DFT results

Crystal	Space group	Case	Method	Result
NiCo$_2$	I4$_1$/amd, No. 141	-	PBEsol+SOC	calculated band gap 0.0 eV
ZnAu$_3$Sc$_2$Mg$_2$	P$\bar{4}$m2, No. 115	In$_{Mg}$, 1 of 8 replaced	SevenNet-l3i5 (machine-learned potential)	substitution energy 0.3 eV
CdPb$_2$S$_3$	P$\bar{3}$m1, No. 164	Cd$_{Pb}^{0}$, 24-atom simulation cell	r2SCAN meta-GGA	calculated widest gap near the Fermi level 0.793 eV; calculated gap between filled and empty levels 0.793 eV
IrRuLa$_2$P$_2$O$_2$	P$\bar{4}$m2, No. 115	N$_{i}^{0}$, 32-atom simulation cell	r2SCAN meta-GGA	density of states within about 0.4 eV of the Fermi level 0.129 states/eV per atom